Computed values

Q: What does r²SCAN+D3(BJ) give for Mo4ReS9Te (Cm)?
A: The avg. distance from Mo to its 4 NNs is 2.402 Å.